Computed values

FeCo2Pt in I-4m2
functional: EAM (force field)
remark: without LO-TO splitting
ω_max(Γ): 277 cm⁻¹

Mg7In2Ga2 in C2/m
functional: PET-OMat-S (machine-learned potential)
remark: without LO-TO splitting
ω_max(Γ): 267 cm⁻¹

Ni6Cu5Al in Immm
functional: SevenNet-0 (machine-learned potential)
remark: without LO-TO splitting
ω_max(Γ): 327 cm⁻¹

Au8Sn in I4/mmm
functional: DFT-PBEsol
remark: without LO-TO splitting
ω_max(Γ): 130 cm⁻¹

RhNi4 in I4/mmm
functional: DFT-PBEsol
remark: without LO-TO splitting
ω_max(Γ): 285 cm⁻¹

TlCdSbCl6 in P312
functional: DFT-PBEsol
remark: without LO-TO splitting
ω_max(Γ): 247 cm⁻¹

YTaN2 in Pnma
functional: DFT-PBEsol
remark: without LO-TO splitting
ω_max(Γ): 716 cm⁻¹

Cd4ZnTe5 in Cm
functional: DFT-PBEsol
remark: without LO-TO splitting
ω_max(Γ): 174 cm⁻¹